With HSE06, we obtain for a V(Si)-V(O) pair in tetragonal HfSiO₄ (I4₁/amd) (remark: v_O–v_Si(+2) can rearrange into a lower defect; the host may rearrange around v_O–v_Si(+2); v_O–v_Si can rearrange into a lower defect; v_Si(+2) can rearrange into a lower defect; the host may rearrange around v_Si(+2); v_Si can rearrange into a lower defect) a binding energy (positive if they attract) (Fermi level at the valence band's top) of 2.91 eV.
Calculations on a Zn(Ga)-Mg(Ga) pair in β-Ga₂O₃ (C2/m) with HSE06 yield a binding energy (positive if they attract) (Mg_Ga(0) + Zn_Ga(0) → Mg_Ga–Zn_Ga(0)) of 0.39 eV, a binding energy (positive if they attract) (Mg_Ga(-1) + Zn_Ga(0) → Mg_Ga–Zn_Ga(-1)) of 0.19 eV and a binding energy (positive if they attract) (Mg_Ga(-1) + Zn_Ga(-1) → Mg_Ga–Zn_Ga(-2)) of -0.43 eV.
Calculations on a Mg(Hf)-Al(Hf) pair in monoclinic ordered Hf₀.₅Zr₀.₅O₂ (Pc) (ordered alloy phase) with HSE06 yield a binding energy (positive if they attract) (Fermi level at mid-gap) of -0.07 eV and a binding energy (positive if they attract) (Fermi level at the conduction band's bottom) of -0.07 eV.
Calculations on a P(Si)-Be(Si) pair in 4H-SiC with HSE06 yield a binding energy (positive if they attract) (Be_Si(-1) + P_Si(+1) → Be_Si–P_Si(0)) of 0.58 eV and a binding energy (positive if they attract) (Be_Si(-2) + P_Si(+1) → Be_Si–P_Si(-1)) of 1.00 eV.
With HSE06, we obtain for S on O's site next to Sr on Hf's site in monoclinic HfO2 (P21/c) (remark: the host may rearrange around Sr_Hf(0)) a binding energy (positive if they attract) (between neutral defects) of 3.32 eV.
With r²SCAN, we obtain for C on Si's site next to interstitial O in β-Si3N4 (P63/m) (remark: C_Si–O_i can rearrange into a lower defect; the host may rearrange around O_i(-2)) a binding energy (positive if they attract) (C_Si(0) + O_i(-2) → C_Si–O_i(-2)) of 1.20 eV.
Calculations on a V(O)-N(O) pair in θ-Al₂O₃ (C2/m) with PBE0 yield a binding energy (positive if they attract) (N_O(+1) + v_O(+2) → N_O–v_O(+3)) of -0.92 eV, a binding energy (positive if they attract) (N_O(-1) + v_O(+2) → N_O–v_O(+1)) of 1.56 eV and a binding energy (positive if they attract) (N_O(-1) + v_O(0) → N_O–v_O(-1)) of 0.23 eV.
With HSE06, we obtain for a Mg(Si)-C(Si) pair in low quartz (SiO₂) (remark: C_Si–Mg_Si(+2) can rearrange into a lower defect; the host may rearrange around C_Si–Mg_Si(+2); C_Si–Mg_Si can rearrange into a lower defect; the host may rearrange around Mg_Si(+1); a lower state of Mg_Si(+1) may be missing) a binding energy (positive if they attract) (Fermi level at the valence band's top) of 1.28 eV.
Calculations on N on Se's site next to a vacancy of Zn in zinc-blende ZnSe (F-43m) with HSE06 (remark: the host may rearrange around N_Se–v_Zn(+1); N_Se–v_Zn can rearrange into a lower defect; the host may rearrange around v_Zn(+1)) yield a binding energy (positive if they attract) (Fermi level at the valence band's top) of 1.59 eV.
Calculations on a V(Al)-Ca(Al) pair in wurtzite AlN with r²SCAN (remark: the host may rearrange around Ca_Al–v_Al(0); Ca_Al–v_Al can rearrange into a lower defect; v_Al can rearrange into a lower defect) yield a binding energy (positive if they attract) (Ca_Al(0) + v_Al(0) → Ca_Al–v_Al(0)) of 0.82 eV.
Calculations on a V(Se)-Re(W) pair in 2H-WSe₂ (P6₃/mmc) with HSE06 (remark: the donor level of Re_W is probably too deep) yield a binding energy (positive if they attract) (Re_W(+1) + v_Se(0) → Re_W–v_Se(+1)) of 0.00 eV, a binding energy (positive if they attract) (Re_W(0) + v_Se(0) → Re_W–v_Se(0)) of 0.78 eV and a binding energy (positive if they attract) (Re_W(0) + v_Se(-1) → Re_W–v_Se(-1)) of 0.93 eV.
With HSE06, we obtain for a Si(Al)-C(As) pair in zinc-blende AlAs (F4̄3m) a binding energy (positive if they attract) (C_As(-1) + Si_Al(+1) → C_As–Si_Al(0)) of 0.34 eV.
Calculations on a V(O)-Sn(In) pair in monoclinic InGaZnO₄ (P2/m) (ordered alloy phase) with HSE06 yield a binding energy (positive if they attract) (Sn_In(+1) + v_O(+2) → Sn_In–v_O(+3)) of -0.83 eV and a binding energy (positive if they attract) (Sn_In(+1) + v_O(0) → Sn_In–v_O(+1)) of -0.05 eV.
With HSE06, we obtain for a Nb(Sn)-Ga(Sn) pair in tetragonal rutile SnO₂ a binding energy (positive if they attract) (Fermi level at the valence band's top) of -0.13 eV, a binding energy (positive if they attract) (Fermi level at mid-gap) of 0.57 eV, a binding energy (positive if they attract) (Fermi level at the conduction band's bottom) of 0.57 eV and a binding energy (positive if they attract) (between neutral defects) of 2.73 eV.
With HSE06, we obtain for Ca on Zr's site next to Si on Zr's site in monoclinic ZrO2 (P21/c) a binding energy (positive if they attract) (Fermi level at mid-gap) of 0.58 eV.
Calculations on a Se(Si)-B(Si) pair in diamond cubic Si (Fd3̄m) with r²SCAN yield a binding energy (positive if they attract) (B_Si(-1) + Se_Si(+2) → B_Si–Se_Si(+1)) of 0.72 eV and a binding energy (positive if they attract) (B_Si(-1) + Se_Si(+1) → B_Si–Se_Si(0)) of 0.40 eV.
Calculations on a N(B)-C(B) pair in hexagonal BN with r²SCAN yield a binding energy (positive if they attract) (C_B(+1) + N_B(+1) → C_B–N_B(+2)) of -1.53 eV, a binding energy (positive if they attract) (C_B(+1) + N_B(0) → C_B–N_B(+1)) of -0.18 eV and a binding energy (positive if they attract) (C_B(0) + N_B(0) → C_B–N_B(0)) of 0.74 eV.
Calculations on a Hᵢ-V(Ca) pair in alpha-CaF₂ with PBE0 (remark: v_Ca–H_i(-3) may not be converged) yield a binding energy (positive if they attract) (v_Ca(-2) + H_i(-1) → v_Ca–H_i(-3)) of -0.77 eV.
Calculations on a V(Cd)-In(Cd) pair in zinc-blende CdTe with r²SCAN yield a binding energy (positive if they attract) (In_Cd(+1) + v_Cd(-2) → In_Cd–v_Cd(-1)) of 0.63 eV.
Calculations on Mg on Ga's site next to Sn on Ga's site in wurtzite GaN (P63mc) with HSE06 yield a binding energy (positive if they attract) (Mg_Ga(-1) + Sn_Ga(+1) → Mg_Ga–Sn_Ga(0)) of 0.48 eV.
Calculations on a N(O)-Ca(La) pair in rhombohedral LaAlO₃ with HSE06 (remark: the host may rearrange around Ca_La–N_O(0)) yield a binding energy (positive if they attract) (between neutral defects) of 1.37 eV.
Calculations on a C(As)-Be(Ga) pair in zinc-blende GaAs (F4̄3m) with HSE06 yield a binding energy (positive if they attract) (Be_Ga(-1) + C_As(-1) → Be_Ga–C_As(-2)) of -0.56 eV.
With r²SCAN, we obtain for Al on Ge's site next to Hf on Ge's site in α-quartz GeO2 (P3121) (remark: the host may rearrange around Al_Ge–Hf_Ge(+1)) a binding energy (positive if they attract) (Al_Ge(+1) + Hf_Ge(0) → Al_Ge–Hf_Ge(+1)) of 0.04 eV.
Calculations on a V(As)-Si(In) pair in CuAu-I ordered In₀.₅Ga₀.₅As (P4̄m2) (ordered alloy phase) with HSE06 yield a binding energy (positive if they attract) (Fermi level at the valence band's top) of -0.72 eV and a binding energy (positive if they attract) (Fermi level at mid-gap) of -0.72 eV.
Calculations on a V(In)-Hf(In) pair in bixbyite In₂O₃ with HSE06 yield a binding energy (positive if they attract) (Fermi level at the conduction band's bottom) of 1.50 eV and a binding energy (positive if they attract) (between neutral defects) of 1.24 eV.
Calculations on an O(N)-B(Si) pair in sinoite (Si₂N₂O) with PBE0 yield a binding energy (positive if they attract) (B_Si(0) + O_N(+1) → B_Si–O_N(+1)) of 0.95 eV, a binding energy (positive if they attract) (B_Si(-1) + O_N(+1) → B_Si–O_N(0)) of 2.01 eV and a binding energy (positive if they attract) (B_Si(-1) + O_N(-1) → B_Si–O_N(-2)) of -0.32 eV.